DFT results

With r2SCAN+U, we obtain for Co5AlO8 in R-3m (at 600 K) a frequency at which the normalised accumulated lattice thermal conductivity for 100 nm crystallites reaches 50% of 131 cm^-1 and a frequency at which the normalised accumulated lattice thermal conductivity for 100 nm crystallites reaches 90% of 324 cm^-1.